Calculated properties

LDA run on SrAuAl3 [I4mm] finished: DOS near EF (about ±0.2 eV) = 0.376 states/eV per atom
r2SCAN+SOC run on titanium tungsten carbide Ti5WC3 [P3m1] (remark: doubtful) finished: DOS near EF (about ±0.2 eV) = 0.710 states/eV per atom